When the neutral Va_Ge defect (next to 3 Ge, 2 Si, 2 Ti and 3 V) in Ge4Si4Ti3V (C2) (36-atom simulation cell) is calculated with SOGGA11, the N(E) within ~0.4 eV of EF is 0.452 states/eV per atom.
When the neutral V_Si defect (site 1 of 8) in NiSi8Ti4Zr3 (Pm) (32-atom simulation cell) is calculated with r²SCAN, the N(E) within ~0.4 eV of EF is 0.575 states/eV per atom.
When Ga substituting for Ge (site 2 of 3) in ZrMn6Ge6 (P6/mmm) (16.7% Ga) is calculated with HSE, the N(E) within ~0.4 eV of EF is 0.299 states/eV per atom, the spin polarisation in the vicinity of the Fermi level is -12.85 %, the total magnetization of the cell is 22.6 Bohr magnetons and the largest local spin magnetic moment μ_spin is 4.033 Bohr magnetons.
When the Br_S defect (site 1 of 8) in Hf2NbS8Zr (P3m1) (substituted fraction x = 1/32) is calculated with HISS, the N(E) within ~0.4 eV of EF is 0.243 states/eV per atom.